Simulation summary

[PBEsol] orthorhombic ThNi in Pnma, orthorhombic, Cu at the Ni position (Cu_Ni) (site 2 of 2), 1/16 substitution: DOS near E_F (about ±0.4 eV) = 0.957 states/eV per atom
[PBEsol] trigonal TaMoN2 in P3, trigonal, neutral vacant Ta site (Vac_Ta) (6-fold site), 36-atom simulation cell: DOS near E_F (about ±0.4 eV) = 0.364 states/eV per atom
[PBEsol] monoclinic Zr5Al2C3 in C2/m, monoclinic, Hf at the Zr position (Hf_Zr) (site 3 of 3), 1/15 substitution: DOS near E_F (about ±0.4 eV) = 0.346 states/eV per atom
[r²SCAN] hexagonal TiReSi in P-62m, hexagonal, neutral vacant Si site (Vac_Si) (6-fold site), 27-atom simulation cell: DOS near E_F (about ±0.4 eV) = 0.524 states/eV per atom
[r²SCAN] monoclinic Ru3Cu4Al3 in Pm, monoclinic: DOS near E_F (about ±0.4 eV) = 0.540 states/eV per atom
[PBEsol] trigonal Ga2NAs in P3m1, trigonal, neutral vacant Ga site (Vac_Ga) (4-fold site), 36-atom simulation cell: DOS near E_F (about ±0.4 eV) = 0.153 states/eV per atom
[LDA] trigonal TaMoSe4 in P-3m1, trigonal (remark: doubtful: the average over energy may be far from the value at the Fermi level itself, and can even change the other way): DOS near E_F (about ±0.4 eV) = 0.356 states/eV per atom
[PBEsol] rhombohedral Ti2CO in R-3m, rhombohedral, N at the O position (N_O), 1/7 substitution: DOS near E_F (about ±0.4 eV) = 0.376 states/eV per atom
[BLYP] Ge3Sn in P3m1: DOS near E_F (about ±0.4 eV) = 0.094 states/eV per atom
[PBEsol] hexagonal CaIn2 in P63/mmc, hexagonal, Ga at the In position (Ga_In), 6.25% Ga doping, -2.4% biaxial strain in the (0001) plane (remark: doubtful: the k-mesh, or the interpolation on it, may be too coarse): DOS near E_F (about ±0.4 eV) = 0.150 states/eV per atom
[PBE] W2Mo2Te7Se, free-standing 2D crystal: DOS near E_F (about ±0.4 eV) = 0.249 states/eV per atom
[r²SCAN] La5Pb3 in P63/mcm, Cd substituting for Pb, 8.33% Cd: DOS near E_F (about ±0.4 eV) = 0.948 states/eV per atom
[LDA] trigonal Sn2SiGe3 in P3m1, trigonal: DOS near E_F (about ±0.4 eV) = 0.063 states/eV per atom
[PBE+D3(BJ)] trigonal Nb2W2S3Se5 in P3m1, trigonal: DOS near E_F (about ±0.4 eV) = 0.368 states/eV per atom
[rVV10] AgTa2Sb3 in P-4m2, neutral Sb vacancy (5-fold site), 24-atom cell: DOS near E_F (about ±0.4 eV) = 0.598 states/eV per atom
[LDA] LaPd2P2 in Fmmm: DOS near E_F (about ±0.4 eV) = 0.306 states/eV per atom
[PBE] orthorhombic TaW3Si8 in Cmmm, orthorhombic: DOS near E_F (about ±0.4 eV) = 0.234 states/eV per atom
[PBEsol] Pt3Li3ZnSn in Pmm2: DOS near E_F (about ±0.4 eV) = 0.401 states/eV per atom
[PBE] orthorhombic NbWV2O8 in Cmm2, orthorhombic, neutral W-on-vanadium antisite (W_V) (site 1 of 2), 24-atom simulation cell: DOS near E_F (about ±0.4 eV) = 0.387 states/eV per atom, spin polarization P close to the Fermi level = 8.59 %, net spin magnetization integrated over the cell = 4.09 μB, highest spin magnetic moment among all atomic sites = 1.543 μB
[LDA] trigonal ZrTiVN3 in P3m1, trigonal, neutral vacant N site (Va_N) (next to 3 V and 3 Zr), 24-atom simulation cell: DOS near E_F (about ±0.4 eV) = 0.496 states/eV per atom
[PBE] cubic Al3Ag in Pm-3m, cubic: DOS near E_F (about ±0.4 eV) = 0.357 states/eV per atom, direction-averaged Drude plasma frequency = 10.24 eV, ρ × λ (directional average) = 6.724 10⁻¹⁶ Ω m²
[PBE] orthorhombic TiNbGe4 in F222, orthorhombic: DOS near E_F (about ±0.4 eV) = 0.368 states/eV per atom
[r²SCAN+rVV10] Li2Fe2CS in P4mm, neutral O interstitial, 24-atom cell: DOS near E_F (about ±0.4 eV) = 0.409 states/eV per atom
[MS2] LaAlRu in Imma, under +2.25% of biaxial strain in the (001) plane (on the ordered crystal's own axes): DOS near E_F (about ±0.4 eV) = 0.675 states/eV per atom